Computed values

CuZn (space group Pm-3m), slip by [001] on (110) by r2SCAN (remark: not checked against measurements) -> unstable stacking fault energy γ_usf with relaxation only normal to the slip plane 1022 mJ/m², fractional slip displacement at the energy maximum, relaxed only along the plane normal 0.5, peak restoring shear stress from the GSFE curve, normal-only relaxation 11.19 GPa
rhenium (Re) (space group #194), shear displacement of 1/3[-12-10] across the (10-11) slip plane by r2SCAN (remark: not checked against measurements) -> unstable stacking fault energy γ_usf with relaxation only normal to the slip plane 1760 mJ/m², fractional slip displacement at the energy maximum, relaxed only along the plane normal 0.5, peak restoring shear stress from the GSFE curve, normal-only relaxation 20.48 GPa
nickel monoaluminide (NiAl) (space group #221), shear displacement by [001] across the (110) plane, in-plane biaxial strain of +2% (positive = tensile) by PBEsol on r2SCAN geometries (remark: not checked against measurements) -> unstable stacking energy, atoms relaxed laterally as well as along the fault normal 733 mJ/m²
stannic oxide (SnO₂) (space group #136), shear displacement by [001] across the (110) plane, interplanar spacing 0.75 Å at the slip plane by PBEsol on r2SCAN geometries (remark: not checked against measurements) -> unstable stacking fault energy γ_usf with relaxation only normal to the slip plane 1997 mJ/m²
gallium(III) arsenide (GaAs) (space group #216), shear displacement of 1/2[1-10] across the (111) slip plane, slip between the widely spaced atomic planes (shuffle) by PBEsol on r2SCAN geometries (remark: not checked against measurements) -> unstable stacking energy, atoms relaxed laterally as well as along the fault normal 1052 mJ/m²
Hf (space group P63/mmc), slip by 1/3[2-1-10] on (0001) by PBEsol on r2SCAN geometries (remark: not checked against measurements) -> unstable stacking fault energy γ_usf with relaxation only normal to the slip plane 596 mJ/m²
carbon (C) (space group #227), shear displacement of 1/6[11-2] across the (111) slip plane, glide set, 3% tensile strain normal to the slip plane, including the work done against the constant normal stress by r2SCAN (remark: not checked against measurements) -> unstable stacking fault energy γ_usf with relaxation only normal to the slip plane 5583 mJ/m², fractional slip displacement at the energy maximum, relaxed only along the plane normal 0.5, peak restoring shear stress from the GSFE curve, normal-only relaxation 134.02 GPa, generalized stacking fault energy (GSFE) at the end of the slip path, relaxed only normal to the fault plane 118 mJ/m²
boron arsenide (BAs) (space group #216), shear displacement of 1/6[11-2] across the (111) slip plane, glide set, hole-doped to 2×10²⁰ h⁺/cm³ by LDA on r2SCAN geometries (remark: not checked against measurements) -> unstable stacking fault energy γ_usf with relaxation only normal to the slip plane 2371 mJ/m², generalized stacking fault energy (GSFE) at the end of the slip path, relaxed only normal to the fault plane 28.0 mJ/m²
molybdenum (Mo) (space group #229), shear displacement of 1/2[1-11] across the (110) slip plane, in-plane biaxial strain of +2% (positive = tensile) by LDA on r2SCAN geometries (remark: not checked against measurements) -> unstable stacking fault energy γ_usf with relaxation only normal to the slip plane 1518 mJ/m²
scandium mononitride (ScN) (space group #225), shear displacement of 1/2[1-10] across the (111) slip plane by PBEsol on r2SCAN geometries (remark: not checked against measurements) -> unstable stacking fault energy γ_usf with relaxation only normal to the slip plane 2778 mJ/m²
indium(III) phosphide (InP) (space group #186), shear displacement of 1/3[-1-123] across the (11-22) slip plane, interplanar spacing 1.33 Å at the slip plane by PBEsol on r2SCAN geometries (remark: not checked against measurements) -> unstable stacking fault energy γ_usf with relaxation only normal to the slip plane 1546 mJ/m²
MoSi2 (space group I4/mmm), slip by 1/2[1-11] on (110), between atomic planes 2.20 Å apart, under 3% compressive strain along the plane's normal, counting the work against that constant stress by PBEsol on r2SCAN geometries (remark: not checked against measurements) -> unstable stacking energy, atoms relaxed laterally as well as along the fault normal 2203 mJ/m²
gallium(III) phosphide (GaP) (space group #216), shear displacement of 1/6[11-2] across the (111) slip plane, glide set, 2% biaxial tensile strain in the slip plane by PBEsol on r2SCAN geometries (remark: not checked against measurements) -> unstable stacking fault energy γ_usf with relaxation only normal to the slip plane 1304 mJ/m², generalized stacking fault energy (GSFE) at the end of the slip path, relaxed only normal to the fault plane 53.6 mJ/m²
Al (space group Fm-3m), slip by 1/2[1-10] on (110) by r2SCAN (remark: not checked against measurements) -> unstable stacking fault energy γ_usf with relaxation only normal to the slip plane 640 mJ/m², fractional slip displacement at the energy maximum, relaxed only along the plane normal 0.5, peak restoring shear stress from the GSFE curve, normal-only relaxation 7.46 GPa
titania (TiO₂) (space group #136), shear displacement by [110] across the (001) plane, interplanar spacing 1.48 Å at the slip plane by r2SCAN (remark: not checked against measurements; a relaxation didn't converge; the crystal is soft or unstable, so it depends on the cell's height; the crystal came apart on this path, so it's no barrier to slip) -> unstable stacking fault energy γ_usf with relaxation only normal to the slip plane 3458 mJ/m², fractional slip displacement at the energy maximum, relaxed only along the plane normal 0.5, peak restoring shear stress from the GSFE curve, normal-only relaxation 23.05 GPa
zinc telluride (ZnTe) (space group #216), shear displacement of 1/2[110] across the (001) slip plane, interplanar spacing 1.53 Å at the slip plane by LDA on r2SCAN geometries (remark: not checked against measurements) -> unstable stacking energy, atoms relaxed laterally as well as along the fault normal 1397 mJ/m²